At the r²SCAN level, KZn2(BO3)Cl2 (space group R32) shows a 298 K rms displacement ⟨u_c²⟩^(1/2) of potassium atoms of 0.219 Å, a u$_{rms}$ of K perpendicular to c at 298 K of 0.180 Å, a 298 K rms displacement ⟨u_c²⟩^(1/2) of zinc atoms of 0.149 Å, a u$_{rms}$ of Zn perpendicular to c at 298 K of 0.095 Å, a 298 K rms displacement ⟨u_c²⟩^(1/2) of boron atoms of 0.149 Å and a u$_{rms}$ of B perpendicular to c at 298 K of 0.085 Å. At the r²SCAN+U level, Ca2 Mn3 O8 (space group C2/m, #12) shows a Ca a-axis RMS displacement at 298 K of 0.070 Å, an rms displacement of Ca along the b axis at 298 K of 0.075 Å, a 298 K rms displacement ⟨u_c²⟩^(1/2) of calcium atoms of 0.076 Å, a Mn a-axis RMS displacement at 298 K of 0.062 Å, an rms displacement of Mn along the b axis at 298 K of 0.059 Å and a 298 K rms displacement ⟨u_c²⟩^(1/2) of manganese atoms of 0.056 Å. At the r²SCAN+U level, Sr3FeScO6 (space group R-3c) shows a 298 K rms displacement ⟨u_c²⟩^(1/2) of oxygen atoms of 0.077 Å and a u$_{rms}$ of O perpendicular to c at 298 K of 0.086 Å. According to r²SCAN, Li3 O6 Sb1 Zn2 (space group C2/m, #12) has a Sb a-axis RMS displacement at 298 K of 0.058 Å, an rms displacement of Sb along the b axis at 298 K of 0.057 Å, a 298 K rms displacement ⟨u_c²⟩^(1/2) of antimony atoms of 0.070 Å, an O a-axis RMS displacement at 298 K of 0.079 Å, an rms displacement of O along the b axis at 298 K of 0.077 Å and a 298 K rms displacement ⟨u_c²⟩^(1/2) of oxygen atoms of 0.083 Å. At the r²SCAN level, K1 Na2 O9 P3 (space group P$\bar{1}$, #2) shows a P a-axis RMS displacement at 298 K of 0.106 Å, an rms displacement of P along the b axis at 298 K of 0.111 Å, a 298 K rms displacement ⟨u_c²⟩^(1/2) of phosphorus atoms of 0.100 Å, an O a-axis RMS displacement at 298 K of 0.127 Å, an rms displacement of O along the b axis at 298 K of 0.133 Å and a 298 K rms displacement ⟨u_c²⟩^(1/2) of oxygen atoms of 0.121 Å. At the r²SCAN level, Ba3 Mg1 O9 Pt2 (space group P$\bar{3}$m1, #164) shows a 298 K rms displacement ⟨u_c²⟩^(1/2) of barium atoms of 0.074 Å, a u$_{rms}$ of Ba perpendicular to c at 298 K of 0.074 Å, a 298 K rms displacement ⟨u_c²⟩^(1/2) of magnesium atoms of 0.075 Å, a u$_{rms}$ of Mg perpendicular to c at 298 K of 0.076 Å, a 298 K rms displacement ⟨u_c²⟩^(1/2) of platinum atoms of 0.050 Å and a u$_{rms}$ of Pt perpendicular to c at 298 K of 0.051 Å. According to r²SCAN, tetragonal chalcocite (Cu$_{2}$S) has a 298 K rms displacement ⟨u_c²⟩^(1/2) of copper atoms of 0.122 Å, a u$_{rms}$ of Cu perpendicular to c at 298 K of 0.117 Å, a 298 K rms displacement ⟨u_c²⟩^(1/2) of sulfur atoms of 0.103 Å and a u$_{rms}$ of S perpendicular to c at 298 K of 0.096 Å. At the r²SCAN level, Ag2 Cd1 Ge1 S4 (space group Pna2$_{1}$, #33) shows a Ge a-axis RMS displacement at 298 K of 0.106 Å, an rms displacement of Ge along the b axis at 298 K of 0.108 Å, a 298 K rms displacement ⟨u_c²⟩^(1/2) of germanium atoms of 0.105 Å, a S a-axis RMS displacement at 298 K of 0.135 Å, an rms displacement of S along the b axis at 298 K of 0.128 Å and a 298 K rms displacement ⟨u_c²⟩^(1/2) of sulfur atoms of 0.126 Å. According to r²SCAN, Bi1 Cu1 Ni1 S3 (space group P2$_{1}$2$_{1}$2$_{1}$, #19) has a Bi a-axis RMS displacement at 298 K of 0.102 Å, an rms displacement of Bi along the b axis at 298 K of 0.115 Å, a 298 K rms displacement ⟨u_c²⟩^(1/2) of bismuth atoms of 0.113 Å, a Cu a-axis RMS displacement at 298 K of 0.123 Å, an rms displacement of Cu along the b axis at 298 K of 0.119 Å and a 298 K rms displacement ⟨u_c²⟩^(1/2) of copper atoms of 0.113 Å. At the r²SCAN+rVV10 level, C8H10O8P2U (space group P21/c) shows an O a-axis RMS displacement at 298 K of 0.145 Å, an rms displacement of O along the b axis at 298 K of 0.150 Å and a 298 K rms displacement ⟨u_c²⟩^(1/2) of oxygen atoms of 0.157 Å. According to r²SCAN+U, K2Ni3F8 (space group C2/m) has a F a-axis RMS displacement at 298 K of 0.120 Å, an rms displacement of F along the b axis at 298 K of 0.116 Å and a 298 K rms displacement ⟨u_c²⟩^(1/2) of fluorine atoms of 0.116 Å. At the r²SCAN level, Ga1 O4 Ta1 (space group C2/m, #12) shows an O a-axis RMS displacement at 298 K of 0.084 Å, an rms displacement of O along the b axis at 298 K of 0.084 Å and a 298 K rms displacement ⟨u_c²⟩^(1/2) of oxygen atoms of 0.077 Å. At the r²SCAN level, Bi1 O6 Rh1 Ti1 (space group P312, #149) shows a 298 K rms displacement ⟨u_c²⟩^(1/2) of bismuth atoms of 0.066 Å, a u$_{rms}$ of Bi perpendicular to c at 298 K of 0.071 Å, a 298 K rms displacement ⟨u_c²⟩^(1/2) of rhodium atoms of 0.066 Å, a u$_{rms}$ of Rh perpendicular to c at 298 K of 0.057 Å, a 298 K rms displacement ⟨u_c²⟩^(1/2) of titanium atoms of 0.083 Å and a u$_{rms}$ of Ti perpendicular to c at 298 K of 0.080 Å. According to r²SCAN+rVV10, Cs2 Cu2 Se4 Ti1 (space group P4$_{2}$/mcm, #132) has a 298 K rms displacement ⟨u_c²⟩^(1/2) of selenium atoms of 0.113 Å and a u$_{rms}$ of Se perpendicular to c at 298 K of 0.104 Å. At the r²SCAN level, Hg1 Na1 O4 P1 (space group Cmcm, #63) shows a Na a-axis RMS displacement at 298 K of 0.109 Å, an rms displacement of Na along the b axis at 298 K of 0.121 Å, a 298 K rms displacement ⟨u_c²⟩^(1/2) of sodium atoms of 0.107 Å, a Hg a-axis RMS displacement at 298 K of 0.126 Å, an rms displacement of Hg along the b axis at 298 K of 0.105 Å and a 298 K rms displacement ⟨u_c²⟩^(1/2) of mercury atoms of 0.087 Å. According to r²SCAN+rVV10, Ba1 Br1 Sb1 (space group P2$_{1}$/m, #11) has a Ba a-axis RMS displacement at 298 K of 0.104 Å, an rms displacement of Ba along the b axis at 298 K of 0.101 Å, a 298 K rms displacement ⟨u_c²⟩^(1/2) of barium atoms of 0.106 Å, a Sb a-axis RMS displacement at 298 K of 0.106 Å, an rms displacement of Sb along the b axis at 298 K of 0.101 Å and a 298 K rms displacement ⟨u_c²⟩^(1/2) of antimony atoms of 0.109 Å. At the r²SCAN+U level, Bi3 Co1 O7 (space group Ama2, #40) shows an O a-axis RMS displacement at 298 K of 0.086 Å, an rms displacement of O along the b axis at 298 K of 0.089 Å and a 298 K rms displacement ⟨u_c²⟩^(1/2) of oxygen atoms of 0.092 Å. According to r²SCAN, Nb1 O2 (space group P2$_{1}$/c, #14) has a Nb a-axis RMS displacement at 298 K of 0.056 Å, an rms displacement of Nb along the b axis at 298 K of 0.057 Å, a 298 K rms displacement ⟨u_c²⟩^(1/2) of niobium atoms of 0.058 Å, an O a-axis RMS displacement at 298 K of 0.078 Å, an rms displacement of O along the b axis at 298 K of 0.080 Å and a 298 K rms displacement ⟨u_c²⟩^(1/2) of oxygen atoms of 0.079 Å. At the r²SCAN level, N2 Te1 Th2 (space group I4/mmm, #139) shows a 298 K rms displacement ⟨u_c²⟩^(1/2) of thorium atoms of 0.072 Å, a u$_{rms}$ of Th perpendicular to c at 298 K of 0.066 Å, a 298 K rms displacement ⟨u_c²⟩^(1/2) of nitrogen atoms of 0.090 Å, a u$_{rms}$ of N perpendicular to c at 298 K of 0.071 Å, a 298 K rms displacement ⟨u_c²⟩^(1/2) of tellurium atoms of 0.097 Å and a u$_{rms}$ of Te perpendicular to c at 298 K of 0.106 Å. At the r²SCAN+U+rVV10 level, CrSiF$_{6}$·4H$_{2}$O (space group P2$_{1}$/c, #14) shows a F a-axis RMS displacement at 298 K of 0.161 Å, an rms displacement of F along the b axis at 298 K of 0.139 Å and a 298 K rms displacement ⟨u_c²⟩^(1/2) of fluorine atoms of 0.143 Å. According to r²SCAN, As1 O5 Sb1 (space group P2$_{1}$2$_{1}$2$_{1}$, #19) has an O a-axis RMS displacement at 298 K of 0.096 Å, an rms displacement of O along the b axis at 298 K of 0.090 Å and a 298 K rms displacement ⟨u_c²⟩^(1/2) of oxygen atoms of 0.099 Å. At the r²SCAN level, perovskite LuGaO$_{3}$ shows a Lu a-axis RMS displacement at 298 K of 0.058 Å, an rms displacement of Lu along the b axis at 298 K of 0.069 Å, a 298 K rms displacement ⟨u_c²⟩^(1/2) of lutetium atoms of 0.065 Å, a Ga a-axis RMS displacement at 298 K of 0.060 Å, an rms displacement of Ga along the b axis at 298 K of 0.058 Å and a 298 K rms displacement ⟨u_c²⟩^(1/2) of gallium atoms of 0.060 Å. At the r²SCAN level, LaCuHf2N4 (space group Cmcm) shows a Hf a-axis RMS displacement at 298 K of 0.065 Å, an rms displacement of Hf along the b axis at 298 K of 0.062 Å, a 298 K rms displacement ⟨u_c²⟩^(1/2) of hafnium atoms of 0.057 Å, a N a-axis RMS displacement at 298 K of 0.068 Å, an rms displacement of N along the b axis at 298 K of 0.068 Å and a 298 K rms displacement ⟨u_c²⟩^(1/2) of nitrogen atoms of 0.070 Å. At the r²SCAN+rVV10 level, Cu1 In1 Sr1 Te3 (space group P2$_{1}$/m, #11) shows a Sr a-axis RMS displacement at 298 K of 0.125 Å, an rms displacement of Sr along the b axis at 298 K of 0.107 Å, a 298 K rms displacement ⟨u_c²⟩^(1/2) of strontium atoms of 0.121 Å, a Cu a-axis RMS displacement at 298 K of 0.158 Å, an rms displacement of Cu along the b axis at 298 K of 0.122 Å and a 298 K rms displacement ⟨u_c²⟩^(1/2) of copper atoms of 0.130 Å.